First-principles data

ordered GaTe0.125Se0.625S0.25 in P1, neutral V_Ga (site 3 of 8), 32 atoms per supercell, pure elements as reference by r2SCAN+D3(BJ) (remark: doubtful) -> defect formation energy 2.53 eV
ordered Hf0.5Zr0.5H2S2 in C2/m by DSH -> calculated band gap 2.50 eV
SrMg2V2O8 in R3m by PET-OMat-S (machine-learned potential) -> highest zone-centre vibration of the computed cell 1047 cm⁻¹
MgCd2S2Se in Imm2, (100) surface plane, 6.2-Å-thick slab by PBEsol -> ionization potential 5.92 eV
MoMnGaC in P63mc, N substituting for C, 1 in 8 by HSE06 -> net spin moment of the cell 24.17 μB, largest spin moment on one atom 3.594 μB
V2Ru in P-3m1, (11-20) surface, 10.3 Å film by PET-OMat-S (machine-learned potential) -> surface energy 2.65 J/m²
ErPdGa in Pnma by HSE06 -> net moment 1.03 μB per atom
TiSi in Cmcm, (010) surface, 9.3 Å film by HSE06 -> calculated band gap 0.00 eV [experiment: bulk TiSi (Pnma): band gap = 0 eV (metallic, no gap)]
TaNb3W2C3 in P3m1, neutral Ta_W (site 1 of 2), 36 atoms per supercell, pure elements as reference by r2SCAN+SOC -> defect formation energy -1.00 eV
Mg2Y3In in P-3m1 by PET-MAD-S 1.6 (machine-learned potential) -> shear modulus (Hill average) 29.09 GPa, Young's modulus (Hill average) 72.98 GPa, elastic constant C11 102.8 GPa, elastic constant C12 28.89 GPa, elastic constant C13 17.79 GPa, elastic constant C33 111.6 GPa
Zr4CuN2 in P21/m, neutral V_Zr (3-fold site), 28 atoms per supercell, pure elements as reference by HSE06 (remark: doubtful: it includes the strain energy of another functional's geometry) -> defect formation energy 3.96 eV
WPt9Cu2 in P4/mmm, Co_Cu, substituted fraction x = 1/8 by r²SCAN -> spin polarisation near the Fermi level -2.00 %